Computed values

At the DFT (PBEsol) level, Ag2 Al2 Se3 Te1 (C2) shows a conduction-band effective mass of 0.11 m₀.